Calculated properties

- Nb3CN2 (Amm2), V substituting for Nb (next to 6 N), 6.67% V: r²SCAN (remark: doubtful: the average over energy may be far from the value at the Fermi level itself, and can even change the other way) near-Fermi-level density of states (DOS, window half-width ≈ 0.4 eV) 0.409 states/eV per atom
- 2H-TaS2 (P63/mmc), Se substituting for S, 1 in 16: optB88-vdW (remark: doubtful: it includes the strain energy of another functional's geometry) substitution energy E_sub 0.69 eV
- tetragonal ZrO2(100), 5.4 Å thick layer: HSE06@PBE E_vac − E_CBM 1.48 eV [measured: ZrO2 (phase not stated): electron affinity = 2.5 eV]
- hexagonal KHgAs(11-20) (P6_3/mmc, #194), 9.0 Å thick layer: HSEsol ionization potential (IP) 4.33 eV